Calculated properties

Compound  System  Method  θ_max(Cl–Nb–P) [degrees]
gaseous NbCl5(PH3)  name: pentachloro(phosphine)niobium  ωB97X-D3(BJ)  176